Calculated properties

The reaction Si-H* + Si2Cl6 → Si-Si(SiCl3)Cl2* + HCl (ligand exchange on a hydrogen-ended surface; SiCl3 = trichlorosilyl) on H-passivated Si(100)-(2×1), each dimer atom bonded to one H (A = 1.18 nm² per surface cell) was studied in rev-vdW-DF2//r2SCAN+rVV10 (remark: not checked against measurements), where its adsorption energy before reaction (negative if bound) equals -0.46 eV, its reaction energy from separated reactants to separated products equals 0.29 eV, its energy of reaction from isolated reactants to isolated products, at the best site identified equals 0.19 eV, its reaction energy ΔE, separated reactants → adsorbed products (before desorption) equals 0.30 eV and its ΔE_des of the gaseous product equals -0.02 eV.

The reaction Si2H6(g) + H* → Si2H5* + H2(g) (exchange with a surface group; the molecule's Si atom gives one of its own H atoms to the leaving group, and takes the surface's) at a surface Ge atom next to Si on Si(001) surface with a 2×1 surface unit cell and H termination (A = 2.36 nm² per surface cell) was studied in ωB97M-V//r2SCAN+rVV10 (remark: not checked against measurements), where its adsorption energy before reaction (negative if bound) equals -0.49 eV, its reaction energy from separated reactants to separated products equals -0.44 eV, its reaction energy ΔE, separated reactants → adsorbed products (before desorption) equals -0.52 eV and its ΔE_des of the gaseous product equals 0.08 eV.

Within ωB97M-V//r2SCAN+rVV10, the reaction SiH2Cl2(g) + Cl* → H* + SiHCl3(g) (exchange with a surface group; the two bonds swap partners) at a surface Ge atom on (110) face of germanium capped with chlorine atoms (A = 1.36 nm² per surface cell) (remark: not checked against measurements; includes the strain of a crowded layer) is found to have an adsorption energy before reaction (negative if bound) of -0.35 eV, a reaction energy from separated reactants to separated products of -0.70 eV, a reaction energy ΔE, separated reactants → adsorbed products (before desorption) of -1.07 eV and a ΔE_des of the gaseous product of 0.37 eV.

The etch step H(g) → H (on its neighbour O), with none of the surface's bonds parted (the first reaction of H• near the Si-O back bond of (*O)2(*S)SiF; S in place of one of the site's O neighbours) on α-cristobalite SiO2(101) with 4.9 single silanols per nm² (1.63 nm² cell) was studied in HSE06-D3(BJ)//r2SCAN+rVV10 (remark: not checked against measurements), where its adsorption energy before reaction (negative if bound) equals -0.04 eV and its reaction energy referenced to the separated reactants equals 0.82 eV.